DFT (r2SCAN) predicts that orthorhombic Ni5Zn7Zr [Imm2] has an E_f of -0.26 eV per atom.

r2SCAN+rVV10 predicts that Y4GaTe3 [P2/c] has an E_f of -1.43 eV per atom.

DFT (r2SCAN) predicts that tetragonal As2PSb [P4mm] has an E_f of 0.12 eV per atom.

r2SCAN+U gives monoclinic CoHgNpO6 [C2/c] an E_f of -1.59 eV per atom.

DFT (r2SCAN) gives trigonal Rh4Ti2Zn3 [P-3m1] an E_f of -0.70 eV per atom.

r2SCAN+rVV10 gives orthorhombic MgRb2Sb2Tl [Ibam] an E_f of -0.54 eV per atom.

DFT (r2SCAN) gives Sr2AcPaO6 [P21/c] an E_f of -3.54 eV per atom.

DFT (r2SCAN) predicts that orthorhombic Mn2Se2Te [Immm] has an E_f of -0.61 eV per atom.

DFT (r2SCAN) predicts that orthorhombic Ca3Ga3Mg [Cmcm] has an E_f of -0.43 eV per atom.

r2SCAN+rVV10 predicts that rhombohedral Ag3Br8K3Mg [R-3m] has an E_f of -1.27 eV per atom.

r2SCAN+U predicts that monoclinic Nb2NiO6 [C2/m] has an E_f of -2.59 eV per atom.

DFT (r2SCAN) predicts that Au2GeSb [R-3m] has an E_f of 0.07 eV per atom.

DFT (r2SCAN) gives Rh2PdPt6 [C2/m] an E_f of 0.02 eV per atom.

r2SCAN+U gives monoclinic BiFeMgO5 [P2_1/c] an E_f of -1.67 eV per atom.

DFT (r2SCAN) gives Mg3CoAl3Si2 [P-62m] an E_f of -0.15 eV per atom.

r2SCAN+rVV10 predicts that H2TeO4 [Pc] has an E_f of -1.04 eV per atom.

DFT (r2SCAN) gives VIr4Ga3 [I4/mmm] an E_f of -0.48 eV per atom.

DFT (r2SCAN) predicts that trigonal Ga4La3Si6 [P-3m1] has an E_f of -0.47 eV per atom.

DFT (r2SCAN) predicts that tetragonal CoHf5Rh4 [P4/mmm] has an E_f of -0.79 eV per atom.

DFT (r2SCAN) predicts that MgZrTi [Cmcm] has an E_f of 0.04 eV per atom.

DFT (r2SCAN) gives orthorhombic Au2SiY [Cmcm] an E_f of -0.71 eV per atom.

r2SCAN+rVV10 predicts that tetragonal Br2Cu2O4Yb3 [I4/mmm] has an E_f of -2.21 eV per atom.

DFT (r2SCAN) gives monoclinic BaCaO3Pd [C2/m] an E_f of -2.25 eV per atom.

DFT (r2SCAN) gives ScMnPdPt [F-43m] an E_f of -0.89 eV per atom.

DFT (r2SCAN) gives monoclinic Au6ScY2 [C2/m] an E_f of -0.81 eV per atom.

DFT (r2SCAN) predicts that tetragonal CrMnV2 [P4/mmm] has an E_f of -0.11 eV per atom.

DFT (r2SCAN) predicts that rhombohedral Cu6Ni [R-3m] has an E_f of 0.05 eV per atom.

DFT (r2SCAN) gives hexagonal MoRh6V [P-6m2] an E_f of -0.34 eV per atom.

DFT (r2SCAN) gives cubic In12PdSc4 [Im-3m] an E_f of -0.37 eV per atom.

DFT (r2SCAN) predicts that tetragonal GeInPd5 [P4/mmm] has an E_f of -0.52 eV per atom.

DFT (r2SCAN) gives cubic NV3Zn3 [Fd-3m] an E_f of -0.51 eV per atom.

DFT (r2SCAN) predicts that orthorhombic Co6Nb5Ti [Immm] has an E_f of -0.17 eV per atom.